First-principles data

- 4H-SiC (P63mc), P_Si–P_C pair, 4H polytype, charge +1, spin 1/2, on the hexagonal site of C and the quasi-cubic site of Si, about Cs symmetry, nucleus: P with 3 Si at 2.15 to 2.17 Å and 1 P at 2.20 Å, part of the defect, 2.2 Å from the atom with the most spin: DFT-HSE06 (remark: this charge is never the stable one; the isotropic part lacks core polarization) ³¹P A-tensor principal component of least magnitude 348 MHz, intermediate-magnitude principal value of the ³¹P hyperfine tensor 349 MHz, largest-magnitude principal value of the ³¹P hyperfine tensor 412 MHz
- zincblende GaP, Vac_Ga–Si_Ga pair, charge -1, spin 1/2, about C1 symmetry, nucleus: P with 3 Ga at 2.35 Å, with the most spin: DFT-HSE06 (remark: the isotropic part lacks core polarization) ³¹P A-tensor principal component of least magnitude 286 MHz, intermediate-magnitude principal value of the ³¹P hyperfine tensor 287 MHz, largest-magnitude principal value of the ³¹P hyperfine tensor 914 MHz